{"compound": "KTlBiF6", "space_group": "#65", "method": "HSE06 hybrid DFT", "computed energy gap [eV]": 3.27}
{"compound": "Co4Pd12S7", "space_group": "#217", "method": "r2SCAN meta-GGA", "largest atomic magnetic moment [Bohr magnetons]": 1.83, "FM stabilisation energy against the most favourable competing order [meV per magnetic atom]": -8}
{"compound": "KCuCl2F", "space_group": "#2", "method": "r2SCAN meta-GGA", "computed energy gap [eV]": 1.42}
{"compound": "MgMn2Se3", "space_group": "P63/mcm", "method": "r2SCAN meta-GGA", "compression modulus [GPa]": 69}